[PBEsol] manganese atom replacing aluminum at the Σ3 [11̄0](111) symmetric tilt grain boundary in RuAl of CsCl type, solute concentration at the boundary of 1 atom/0.62 nm² (remark: not checked against measurements): segregation energy from a substitutional site in bulk RuAl (negative if bound) (most stable site) = 0.05 eV